Computed values

* Cs2ZnBr4 [Pnma, No. 62]: HSE06@PBE calculated max. energy gap near E_F 4.960 eV, calculated energy gap between occupied and unoccupied states 4.960 eV
* Si2CGe [Pm, No. 6]: GGA-PBEsol electronic density of states near the Fermi level (within about 0.4 eV) 0.141 states/eV per atom
* VWN2 [Imm2, No. 44]: GGA-PBE calculated electronic band gap 0.0 eV
* (001) Cd2P3I surface [C2/c, No. 15], 3.7-Å-thick slab: SCAN ionisation energy 5.1 eV
* (001) orthorhombic Ca2Sn surface, 9.6-Å-thick slab: GGA-PBE mean NN distance 3.197 angstrom, separation of the film's two opposite outermost atomic planes 8.695 angstrom, shortest nearest-neighbor distance 3.110 angstrom
* (11-20) YAlO3 surface [R-3c, No. 167], 7.9-Å-thick slab: GGA-PBEsol calculated electronic band gap 4.0 eV
* Al2Cu [C2/m]: LDA electronic density of states near the Fermi level (within about 0.2 eV) 0.301 states/eV per atom
* (11-20) Al2PSb surface [P3m1, No. 156], 8.2-Å-thick slab: GGA-PBEsol mean NN distance 2.416 angstrom, separation of the film's two opposite outermost atomic planes 7.288 angstrom, shortest nearest-neighbor distance 2.316 angstrom
* In3AlP3Sb [Aem2, No. 39]: LAK (remark: doubtful: it includes the strain energy of another functional's geometry) formation energy -0.4 eV per atom
* Ti2SeS3, sheet: HSE calculated electronic band gap 1.3 eV
* BiSbSTe2 [R3m, No. 160]: r²SCAN+rVV10 m_h* (harmonic average over directions) 0.175 m_e
* NiCuAl4 [P3m1, No. 156]: r²SCAN lattice parameter a 2.763 angstrom, c 12.51 angstrom
* (11-20) GaAlN2 surface [P3m1, No. 156], 6.2-Å-thick slab: PET-MAD-S 1.6 (machine-learned potential) surface energy γ 2.2 J/m2
* WSSe [R3m, No. 160], two-dimensional structure, 3-layer-thick film: PBE+D3(BJ) cleavage energy 0.7 J/m2
* (11-20) FePd surface [R-3m, No. 166], 9.5-Å-thick slab: MACE-MPA-0 (machine-learned potential) surface energy γ 1.7 J/m2
* TiS2 [P-3m1]: PBE+D3(BJ) lattice parameter a 3.357 angstrom, c 5.511 angstrom, ρ_calc 3.458 g/cm^3, mean NN distance 2.408 angstrom, average spacing between adjacent layers 5.511 angstrom [experiment: a = 3.41, c = 5.702 Å (298 K, powder X-ray diffraction), density 3.22 g/cm³ (approximate)]
* Al4P2AsSb [Pmm2, No. 25]: GFN1-xTB (tight binding) cell volume per atom 22 Å^3/atom
* (110) Pb4CdTe5 surface [I4/m, No. 87], 21.2-Å-thick slab: HSE ionisation energy 4.8 eV
* GeSi2C2Sn [P3m1, No. 156], neutral tin vacancy defect, 24-atom supercell, referenced to the pure elements: GGA-PBEsol formation energy 3.9 eV
* PbSi5Ge6 [P3m1], Sb substituting for Ge (site 2 of 6), 1 in 18: LAK (remark: doubtful: it includes the strain energy of another functional's geometry) substitutional energy 1.1 eV
* Mg4SSe3 [P-6m2, No. 187]: LDA calculated E_g (direct) 2.019 eV
* Si3C2Ge [C2221], (110) surface, 13.6 Å film: HSE06@PBE electron affinity 3.9 eV
* MgTaNbO6 [P4_2nm, No. 102]: GGA-PBE lattice parameter a 4.772 angstrom, c 9.236 angstrom, ρ_calc 6.222 g/cm^3, mean NN distance 2.003 angstrom, shortest nearest-neighbor distance 1.982 angstrom
* SrTiO3 [P4/mmm, No. 123], neutral strontium vacancy defect, +1.5% biaxial strain in the (001) plane, 30-atom supercell: r²SCAN (remark: doubtful) net magnetic moment of the simulation cell (spin only) 2 μB
* Ag3Na5O4 [I4/mmm, No. 139], neutral sodium vacancy defect (10-fold site), supercell of 24 atoms: PBE+D3 (remark: doubtful: the moment doesn't fit the electron count, so bands are partly filled on this k-mesh) calculated max. energy gap near E_F 0.497 eV, calculated energy gap between occupied and unoccupied states 0.000 eV
* WVS2Se2 [P-6m2, No. 187]: LDA electronic density of states near the Fermi level (within about 0.4 eV) 0.412 states/eV per atom, degree of spin polarisation around E_F -1.53 %, largest local spin magnetic moment μ_spin 0.155 μB
* WPtPd [Imm2, No. 44]: GGA-PBEsol formation energy -0.3 eV per atom
* Ti [Fm-3m], neutral Ti interstitial, 27-atom cell, from the pure elements: revTPSS (remark: doubtful: it includes the strain energy of another functional's geometry) formation energy 3.3 eV
* WMo3S8 [Cm, No. 8], niobium dopant on a molybdenum site (site 2 of 2), on 1 of 6 sublattice sites: PBE+D3(BJ) (remark: doubtful: it relaxed to a cell whose proportions differ from the given one's by over 8%) calculated max. energy gap near E_F 0.547 eV, calculated energy gap between occupied and unoccupied states 0.000 eV
* (001) Ni2GeSi surface [P2_1, No. 4], 4.6-Å-thick slab: GGA-PBEsol surface energy γ 0.9 J/m2
* ZnN4H8Br2 [C2/m]: LDA calculated max. energy gap near E_F 4.411 eV, calculated energy gap between occupied and unoccupied states 4.411 eV
* ZrSiC2 [P6_3mc, No. 186]: HSE06@PBE calculated E_g (direct) 1.652 eV